Computed values

Compound, System, Theory, Remark, Result
gaseous ZrF4(NMe3), name: tetrafluoro(trimethylamine)zirconium, ωB97M-V//ωB97X-D3(BJ), -, change in the cation's energy on relaxing from the neutral's geometry (the cation is in loosely held pieces) -1.94 eV
clean α-Al₂O₃(0001) surface, "surface O atom (bonded to Al, and to Mo of the adsorbate; 0.7 Å above the adsorbate-free surface's top heavy atom) beside intact adsorbed MoF6, adsorbate coverage of 0.73 per nm²", r2SCAN on r2SCAN+rVV10 geometries, "partly dissociated, with a bond stretched by over 18%; at best metastable, as a reacted form is lower; a bond of the surface opens; less sure, as electrons probably drifted into a level that the hole pulls down", "Bader charge of O (with the core hole, counting its charge) -0.77 e"